Computed values

Bi4Te5S (Cm), hole-type charge carriers / r2SCAN with spin–orbit coupling (remark: The undoped crystal's own electrons and holes change the coefficient by 10 μV/K or more up to 10¹⁹ per cm³ at 300 K, up to 10²⁰ at 600 K and up to 10²⁰ at 900 K, and the second set's often at heavier doping and lower temperature too. Those values hang on the gap, and on giving electrons and holes the same relaxation time. r2SCAN usually makes a gap too narrow. HSE06 gives these bands a gap of 0.04 eV) / Seebeck coefficient (1e+21 cm⁻³ doping, 300 K) 34 uV/K
TiGeTe6 (C2/m), conduction electrons / HSE06 with spin–orbit coupling / Seebeck coefficient (1e+21 cm⁻³ doping, 300 K) -32 uV/K
CdS (P63mc), electrons / r2SCAN with spin–orbit coupling / Seebeck coefficient (1e+20 cm⁻³ doping, 300 K) -26 uV/K
Ag4P2S7 (C2/c), conduction electrons / r2SCAN with spin–orbit coupling / Seebeck coefficient (1e+21 cm⁻³ doping, 300 K) -36 uV/K
Sn2Ba4O (P21/m), hole-type charge carriers / r2SCAN with spin–orbit coupling (remark: The undoped crystal's own electrons and holes change the coefficient by 10 μV/K or more up to 10²⁰ per cm³ at 300 K, up to 10²⁰ at 600 K and up to 10²⁰ at 900 K, and the second set's often at heavier doping and lower temperature too. Those values, of which some even have their sign reversed, hang on the overlap, and on giving electrons and holes the same relaxation time. r2SCAN can close a real gap. HSE06 gives these bands no gap) / Seebeck coefficient (1e+19 cm⁻³ doping, 300 K) -9 uV/K
Al2Ca3Ge2 (Immm), conduction electrons / r2SCAN with spin–orbit coupling (remark: The undoped crystal's own electrons and holes change the coefficient by 10 μV/K or more up to 10²¹ per cm³ at 300 K, up to 10²¹ at 600 K and up to 10²¹ at 900 K, and the second set's often at heavier doping and lower temperature too. Those values, of which some even have their sign reversed, hang on the overlap, and on giving electrons and holes the same relaxation time. r2SCAN can close a real gap. HSE06 gives these bands no gap) / Seebeck coefficient (1e+21 cm⁻³ doping, 300 K) 1 uV/K
CuAg2SbS4 (I-42m), hole-type charge carriers / HSE06 with spin–orbit coupling / Seebeck coefficient (1e+18 cm⁻³ doping, 300 K) 530 uV/K / Seebeck coefficient (1e+19 cm⁻³ doping, 300 K) 334 uV/K / Seebeck coefficient (1e+20 cm⁻³ doping, 300 K) 155 uV/K / Seebeck coefficient (1e+21 cm⁻³ doping, 300 K) 57 uV/K
SnCsPS4 (Pnma), hole-type charge carriers / HSE06 with spin–orbit coupling / Seebeck coefficient (1e+18 cm⁻³ doping, 300 K) 623 uV/K / Seebeck coefficient (1e+19 cm⁻³ doping, 300 K) 425 uV/K / Seebeck coefficient (1e+20 cm⁻³ doping, 300 K) 226 uV/K / Seebeck coefficient (1e+21 cm⁻³ doping, 300 K) 34 uV/K
La3Ge3Cl2 (C2/m), hole-type charge carriers / HSE06 with spin–orbit coupling / Seebeck coefficient (1e+18 cm⁻³ doping, 300 K) -7 uV/K / Seebeck coefficient (1e+19 cm⁻³ doping, 300 K) -7 uV/K
Ge7Si25 (P1), electrons / HSE06 with spin–orbit coupling / Seebeck coefficient (1e+21 cm⁻³ doping, 300 K) -36 uV/K
Rb2B12H12 (Fm-3), hole-type charge carriers / HSE06 with spin–orbit coupling (remark: The holes are so heavy that they may hop rather than move in bands, which the calculation assumes) / Seebeck coefficient (1e+18 cm⁻³ doping, 300 K) 872 uV/K / Seebeck coefficient (1e+19 cm⁻³ doping, 300 K) 673 uV/K / Seebeck coefficient (1e+20 cm⁻³ doping, 300 K) 475 uV/K / Seebeck coefficient (1e+21 cm⁻³ doping, 300 K) 274 uV/K
SnZrTe4 (Cmc21), hole-type charge carriers / r2SCAN with spin–orbit coupling (remark: The undoped crystal's own electrons and holes change the coefficient by 10 μV/K or more up to 10¹⁹ per cm³ at 600 K and up to 10²⁰ at 900 K, and the second set's often at heavier doping and lower temperature too. Those values hang on the gap, and on giving electrons and holes the same relaxation time. r2SCAN usually makes a gap too narrow. HSE06 gives these bands a gap of 0.50 eV) / Seebeck coefficient (1e+21 cm⁻³ doping, 300 K) 27 uV/K
MgBi2F12 (P-1), hole-type charge carriers / HSE06 with spin–orbit coupling (remark: The holes are so heavy that they may hop rather than move in bands, which the calculation assumes) / Seebeck coefficient (1e+18 cm⁻³ doping, 300 K) 730 uV/K / Seebeck coefficient (1e+19 cm⁻³ doping, 300 K) 532 uV/K / Seebeck coefficient (1e+20 cm⁻³ doping, 300 K) 334 uV/K / Seebeck coefficient (1e+21 cm⁻³ doping, 300 K) 145 uV/K
TiPb4O6 (Cc), conduction electrons / HSE06 with spin–orbit coupling / Seebeck coefficient (1e+21 cm⁻³ doping, 300 K) -37 uV/K
ZrGeTe (P4/nmm), conduction electrons / r2SCAN with spin–orbit coupling (remark: The undoped crystal's own electrons and holes change the coefficient by 10 μV/K or more up to 10²¹ per cm³ at 300 K, up to 10²¹ at 600 K and up to 10²¹ at 900 K, and the second set's often at heavier doping and lower temperature too. Those values, of which some even have their sign reversed, hang on the overlap, and on giving electrons and holes the same relaxation time. r2SCAN can close a real gap. HSE06 gives these bands no gap) / Seebeck coefficient (1e+18 cm⁻³ doping, 300 K) 0 uV/K / Seebeck coefficient (1e+19 cm⁻³ doping, 300 K) 0 uV/K / Seebeck coefficient (1e+20 cm⁻³ doping, 300 K) 0 uV/K
BaNb2O11P2 (R-3c), hole-type charge carriers / r2SCAN with spin–orbit coupling (remark: The holes are so heavy that they may hop rather than move in bands, which the calculation assumes) / Seebeck coefficient (1e+18 cm⁻³ doping, 300 K) 720 uV/K / Seebeck coefficient (1e+19 cm⁻³ doping, 300 K) 522 uV/K / Seebeck coefficient (1e+20 cm⁻³ doping, 300 K) 330 uV/K / Seebeck coefficient (1e+21 cm⁻³ doping, 300 K) 167 uV/K
Lu2Ba3O6 (I4/mmm), hole-type charge carriers / HSE06 with spin–orbit coupling / Seebeck coefficient (1e+18 cm⁻³ doping, 300 K) 639 uV/K / Seebeck coefficient (1e+19 cm⁻³ doping, 300 K) 442 uV/K / Seebeck coefficient (1e+20 cm⁻³ doping, 300 K) 255 uV/K / Seebeck coefficient (1e+21 cm⁻³ doping, 300 K) 144 uV/K
SrAlO(BO3) (Pccn), holes / HSE06 with spin–orbit coupling (remark: The holes are so heavy that they may hop rather than move in bands, which the calculation assumes) / Seebeck coefficient (1e+21 cm⁻³ doping, 300 K) 178 uV/K
NbSiSb (P4/nmm), holes / HSE06 with spin–orbit coupling / Seebeck coefficient (1e+20 cm⁻³ doping, 300 K) -8 uV/K / Seebeck coefficient (1e+21 cm⁻³ doping, 300 K) 2 uV/K
GaBiSr2O6 (I4/m), hole-type charge carriers / HSE06 with spin–orbit coupling / Seebeck coefficient (1e+18 cm⁻³ doping, 300 K) 732 uV/K / Seebeck coefficient (1e+19 cm⁻³ doping, 300 K) 535 uV/K / Seebeck coefficient (1e+20 cm⁻³ doping, 300 K) 343 uV/K / Seebeck coefficient (1e+21 cm⁻³ doping, 300 K) 170 uV/K
AlCuBr4 (P-42c), hole-type charge carriers / HSE06 with spin–orbit coupling / Seebeck coefficient (1e+18 cm⁻³ doping, 300 K) 611 uV/K / Seebeck coefficient (1e+19 cm⁻³ doping, 300 K) 415 uV/K / Seebeck coefficient (1e+20 cm⁻³ doping, 300 K) 237 uV/K / Seebeck coefficient (1e+21 cm⁻³ doping, 300 K) 127 uV/K
CaBaO2 (Pnma), conduction electrons / HSE06 with spin–orbit coupling / Seebeck coefficient (1e+18 cm⁻³ doping, 300 K) -455 uV/K / Seebeck coefficient (1e+19 cm⁻³ doping, 300 K) -261 uV/K / Seebeck coefficient (1e+20 cm⁻³ doping, 300 K) -97 uV/K / Seebeck coefficient (1e+21 cm⁻³ doping, 300 K) -30 uV/K
NaCuO2 (C2/m), holes / HSE06 with spin–orbit coupling / Seebeck coefficient (1e+18 cm⁻³ doping, 300 K) 692 uV/K / Seebeck coefficient (1e+19 cm⁻³ doping, 300 K) 494 uV/K / Seebeck coefficient (1e+20 cm⁻³ doping, 300 K) 301 uV/K / Seebeck coefficient (1e+21 cm⁻³ doping, 300 K) 154 uV/K
Bi2Ba5O10 (Cc), conduction electrons / HSE06 with spin–orbit coupling / Seebeck coefficient (1e+21 cm⁻³ doping, 300 K) -8 uV/K
BaTeSe (Imm2), electrons / HSE06 with spin–orbit coupling / Seebeck coefficient (1e+21 cm⁻³ doping, 300 K) -1 uV/K
ScAgCaF6 (P42nm), conduction electrons / r2SCAN with spin–orbit coupling / Seebeck coefficient (1e+21 cm⁻³ doping, 300 K) -20 uV/K
Mg2TeS (I-42d), conduction electrons / HSE06 with spin–orbit coupling / Seebeck coefficient (1e+18 cm⁻³ doping, 300 K) -298 uV/K / Seebeck coefficient (1e+19 cm⁻³ doping, 300 K) -125 uV/K / Seebeck coefficient (1e+20 cm⁻³ doping, 300 K) -73 uV/K
In5Sr3 (Cmcm), hole-type charge carriers / r2SCAN with spin–orbit coupling (remark: The undoped crystal's own electrons and holes change the coefficient by 10 μV/K or more up to 10²¹ per cm³ at 300 K, up to 10²¹ at 600 K and up to 10²¹ at 900 K, and the second set's often at heavier doping and lower temperature too. Those values hang on the overlap, and on giving electrons and holes the same relaxation time. r2SCAN can close a real gap. HSE06 gives these bands no gap) / Seebeck coefficient (1e+18 cm⁻³ doping, 300 K) 5 uV/K / Seebeck coefficient (1e+20 cm⁻³ doping, 300 K) 4 uV/K / Seebeck coefficient (1e+21 cm⁻³ doping, 300 K) 4 uV/K
KNOF2 (Pnma), hole-type charge carriers / HSE06 with spin–orbit coupling (remark: The holes are so heavy that they may hop rather than move in bands, which the calculation assumes) / Seebeck coefficient (1e+18 cm⁻³ doping, 300 K) 878 uV/K / Seebeck coefficient (1e+19 cm⁻³ doping, 300 K) 680 uV/K / Seebeck coefficient (1e+20 cm⁻³ doping, 300 K) 481 uV/K / Seebeck coefficient (1e+21 cm⁻³ doping, 300 K) 282 uV/K
AsTeSe3 (P21/m), conduction electrons / r2SCAN with spin–orbit coupling (remark: The undoped crystal's own electrons and holes change the coefficient by 10 μV/K or more up to 10²¹ per cm³ at 300 K, up to 10²¹ at 600 K and up to 10²¹ at 900 K, and the second set's often at heavier doping and lower temperature too. Those values, of which some even have their sign reversed, hang on the overlap, and on giving electrons and holes the same relaxation time. r2SCAN can close a real gap. HSE06 gives these bands no gap) / Seebeck coefficient (1e+18 cm⁻³ doping, 300 K) 2 uV/K / Seebeck coefficient (1e+19 cm⁻³ doping, 300 K) 2 uV/K
Sr3Ba3Sb2N2 (P63/mmc), hole-type charge carriers / r2SCAN with spin–orbit coupling (remark: The undoped crystal's own electrons and holes change the coefficient by 10 μV/K or more up to 10¹⁸ per cm³ at 900 K, and the second set's often at heavier doping and lower temperature too. Those values hang on the gap, and on giving electrons and holes the same relaxation time. r2SCAN usually makes a gap too narrow. HSE06 gives these bands a gap of 1.25 eV) / Seebeck coefficient (1e+21 cm⁻³ doping, 300 K) 45 uV/K
MgV2O6 (C2/c), holes / HSE06 with spin–orbit coupling / Seebeck coefficient (1e+18 cm⁻³ doping, 300 K) 675 uV/K / Seebeck coefficient (1e+19 cm⁻³ doping, 300 K) 477 uV/K / Seebeck coefficient (1e+20 cm⁻³ doping, 300 K) 282 uV/K / Seebeck coefficient (1e+21 cm⁻³ doping, 300 K) 114 uV/K